Task: estimate the DFT (r2SCAN) result for TaSi (No. 65).
Answer: frequency of the lowest Γ-point optical mode (negative values denote imaginary frequencies) -97.06 cm^-1

Q: What does DFT (PBE) give for monoclinic Na2CO3 ((010) in-plane biaxial strain of +1%)?
A: The calculated bandgap energy is 3.78 eV.